Computed values

Experimentally, CuI (F-43m) has an ionisation energy of 6 eV (photoemission threshold). With r2SCAN+D3(BJ), we obtain for a two-dimensional crystal of beta-CuI in P3̄m1 (3 monolayers) a valence band maximum below the vacuum level of 4.9 eV. With TASK, we obtain for the (010) surface of HfTiSi2O8 in Immm (9.4 Å film) a valence band maximum below the vacuum level of 7.8 eV. With LDA, we obtain for the (112̄0) face of InBiTe₂ (indium bismuth telluride) in R3m (11.0 Å slab) a valence band maximum below the vacuum level of 4.6 eV. With HSE03, we obtain for the (001) face of Lu₂TiO₅ (lutetium titanium oxide) in Cmcm (5.1 Å slab) a valence band maximum below the vacuum level of 5.0 eV.